Calculated properties

Au3 Bi1 In4 Sn1 [P3m1, #156] by AM05 → N(E) within ~0.4 eV of EF 0.371 states/eV per atom
F6 Hg1 Na1 Rb1 (11-20) [P312, #149], 8.8 Å slab by DFT-HSE06 → E_vac − E_VBM 8.2 eV
Zn2CdTe3 [Cmc21] by DFT-PBEsol → volume 30 Å^3/atom
In5Al3P7As [R3m], neutral As-on-P antisite (site 2 of 7), 64-atom cell by DFT-r2SCAN → average nearest-neighbor outward relaxation at the defect site 0.054 Å, displacement d_max of the most displaced host atom 0.070 Å